gas-phase dissociation Si(SiMe3)Cl2⁻ → Si(SiMe3)Cl + Cl⁻
functional: ωB97M-V//ωB97X-D3(BJ)
remark: not checked against measurements
ΔE of dissociation at 0 K: 2.33 eV

OH elimination from gaseous ZnCl(OH)⁺ yielding ZnCl⁺
functional: ωB97M-V//ωB97X-D3(BJ)
remark: not checked against measurements
ΔE of dissociation at 0 K: 1.90 eV

the gas-phase dissociation ZnCl(NSi2H6)⁻ → Zn(NSi2H6) + Cl⁻
functional: ωB97M-V//ωB97X-D3(BJ)
remark: not checked against measurements
ΔE of dissociation at 0 K: 1.99 eV

the gas-phase dissociation [(MgBr2)2]⁺ → MgBr2⁺ + MgBr2
functional: ωB97M-V//ωB97X-D3(BJ)
remark: not checked against measurements
ΔE of dissociation at 0 K: 2.37 eV

gas-phase dissociation Si(allyl)Me3⁺ → SiMe3 + allyl⁺
functional: ωB97M-V//ωB97X-D3(BJ)
remark: not checked against measurements
ΔE of dissociation at 0 K: 3.18 eV

gas-phase dissociation LiMe⁺ → Li + CH3⁺
functional: ωB97M-V//ωB97X-D3(BJ)
remark: not checked against measurements
ΔE of dissociation at 0 K: 4.96 eV

OH elimination from gaseous CF$_3$OH⁺ yielding CF$_3$⁺, parent molecule: trifluoromethanol
functional: ωB97M-V//ωB97X-D3(BJ)
remark: not checked against measurements
ΔE of dissociation at 0 K: 0.99 eV

the gas-phase dissociation SbHBr⁻ → SbBr⁻ + H
functional: ωB97M-V//ωB97X-D3(BJ)
remark: not checked against measurements
ΔE of dissociation at 0 K: 2.60 eV

removal of one neutral CF$_3$ fragment from the free Al(CF$_3$)Cl⁻ ion to leave AlCl⁻
functional: ωB97M-V//ωB97X-D3(BJ)
remark: not checked against measurements
ΔE of dissociation at 0 K: 3.67 eV

gas-phase dissociation ZnCpCl⁻ (rearranged) → ZnCp⁻ + Cl
functional: ωB97M-V//ωB97X-D3(BJ)
remark: not checked against measurements
ΔE of dissociation at 0 K: 3.19 eV

gas-phase dissociation YCl2(NHMe)⁻ → YCl2 + NHMe⁻
functional: ωB97M-V//ωB97X-D3(BJ)
remark: not checked against measurements
ΔE of dissociation at 0 K: 4.56 eV

the gas-phase dissociation InMe2(SiCl3)⁺ → InMe2 + SiCl3⁺
functional: ωB97M-V//ωB97X-D3(BJ)
remark: not checked against measurements
ΔE of dissociation at 0 K: 2.38 eV

gas-phase dissociation GaH2Me⁺ → GaHMe⁺ + H
functional: ωB97M-V//ωB97X-D3(BJ)
remark: not checked against measurements
ΔE of dissociation at 0 K: 0.48 eV

reaction La(NH$_2$)⁺(g) → La⁺(g) + NH$_2$(g)
functional: ωB97M-V//ωB97X-D3(BJ)
remark: not checked against measurements; an atom's spin-orbit lowering may be too small
ΔE of dissociation at 0 K: 4.29 eV

gas-phase dissociation ZrCl(NMe2)2⁻ → ZrCl(NMe2)⁻ + NMe2
functional: ωB97M-V//ωB97X-D3(BJ)
remark: not checked against measurements
ΔE of dissociation at 0 K: 3.51 eV

gas-phase dissociation GeH3(iBu)⁺ → GeH2(iBu) + H⁺
functional: ωB97M-V//ωB97X-D3(BJ)
remark: not checked against measurements
ΔE of dissociation at 0 K: 7.78 eV

gas-phase dissociation Me2O⁺ → OCH3⁺ (rearranged) + CH3, parent molecule: dimethyl ether
functional: ωB97M-V//ωB97X-D3(BJ)
remark: not checked against measurements
ΔE of dissociation at 0 K: 0.93 eV

the gas-phase dissociation ZrCl2(NH2)2⁺ → ZrCl2(NH2) + NH2⁺
functional: ωB97M-V//ωB97X-D3(BJ)
remark: not checked against measurements
ΔE of dissociation at 0 K: 6.15 eV

gas-phase dissociation In(CH2tBu)Cl2⁺ → In(CH2tBu)Cl⁺ + Cl
functional: ωB97M-V//ωB97X-D3(BJ)
remark: not checked against measurements; the ion is at best metastable
ΔE of dissociation at 0 K: 1.37 eV

the gas-phase dissociation SiH2Et2⁺ → SiH2Et + C2H5⁺
functional: ωB97M-V//ωB97X-D3(BJ)
remark: not checked against measurements
ΔE of dissociation at 0 K: 2.41 eV

gas-phase dissociation nPrOH⁺ → CH3CH2CHOH + H⁺, parent molecule: 1-propanol
functional: ωB97M-V//ωB97X-D3(BJ)
remark: not checked against measurements
ΔE of dissociation at 0 K: 7.70 eV

the gas-phase dissociation SiEtF⁺ → SiEt⁺ + F
functional: ωB97M-V//ωB97X-D3(BJ)
remark: not checked against measurements
ΔE of dissociation at 0 K: 4.43 eV

gas-phase dissociation IrCp(CO)(PF3)⁻ → Ir(CO)(PF3)⁻ + Cp
functional: ωB97M-V//ωB97X-D3(BJ)
remark: not checked against measurements
ΔE of dissociation at 0 K: 2.66 eV

gas-phase reaction ZnBr$_2$⁻ → ZnBr + Br⁻
functional: ωB97M-V//ωB97X-D3(BJ)
remark: not checked against measurements
ΔE of dissociation at 0 K: 1.75 eV

PH(NH$_2$)⁺ + H dissociation pathway of isolated PH$_2$(NH$_2$)⁺
functional: ωB97M-V//ωB97X-D3(BJ)
remark: not checked against measurements
ΔE of dissociation at 0 K: 1.94 eV

gas-phase reaction RuOF$_3$⁻ → RuOF$_2$⁻ + F
functional: ωB97M-V//ωB97X-D3(BJ)
remark: not checked against measurements; a ground state's spin is unsure
ΔE of dissociation at 0 K: 3.98 eV

the gas-phase dissociation ZnCl(NMe2)⁻ → ZnCl⁻ + NMe2
functional: ωB97M-V//ωB97X-D3(BJ)
remark: not checked against measurements
ΔE of dissociation at 0 K: 1.24 eV

gas-phase reaction ReO$_2$Cl⁻ → ReO$_2$⁻ + Cl
functional: ωB97M-V//ωB97X-D3(BJ)
remark: not checked against measurements
ΔE of dissociation at 0 K: 4.70 eV

gas-phase dissociation SnMe3(OPh)⁻ → SnMe2(OPh)⁻ + CH3
functional: ωB97M-V//ωB97X-D3(BJ)
remark: not checked against measurements
ΔE of dissociation at 0 K: 0.70 eV

gas-phase dissociation TiCp(OMe)⁺ → Ti(OMe) + Cp⁺
functional: ωB97M-V//ωB97X-D3(BJ)
remark: not checked against measurements; a ground state's spin is unsure
ΔE of dissociation at 0 K: 6.94 eV

gas-phase dissociation MgCl(NHMe)⁺ → MgCl⁺ + NHMe
functional: ωB97M-V//ωB97X-D3(BJ)
remark: not checked against measurements
ΔE of dissociation at 0 K: 2.72 eV

gas-phase dissociation TiH3Cl⁺ (rearranged) → TiH3⁺ (rearranged) + Cl
functional: ωB97M-V//ωB97X-D3(BJ)
remark: not checked against measurements; unsure, as CCSD(T) disagrees
ΔE of dissociation at 0 K: 3.68 eV